1. monoclinic TlBi(IO3)4 (space group No. 9): r²SCAN+rVV10 lowest optical phonon frequency at Γ 29 1/cm, highest zone-centre phonon wavenumber with the longitudinal-optical (LO) correction 809 1/cm, minimum eigenvalue of the static dielectric tensor 21.01
2. cubic Tl3NbTe4 (space group No. 217): r²SCAN+rVV10 lowest optical phonon frequency at Γ 24 1/cm, highest zone-centre phonon wavenumber with the longitudinal-optical (LO) correction 265 1/cm
3. Cs2Te3 (space group Cmc21): r²SCAN+rVV10 lowest optical phonon frequency at Γ 27 1/cm, highest zone-centre phonon wavenumber with the longitudinal-optical (LO) correction 167 1/cm, average polar-mode frequency ⟨ω⟩ 65 1/cm
4. K2TlCl3 (space group Cmmm): r²SCAN+rVV10 lowest optical phonon frequency at Γ 20 1/cm, highest zone-centre phonon wavenumber with the longitudinal-optical (LO) correction 203 1/cm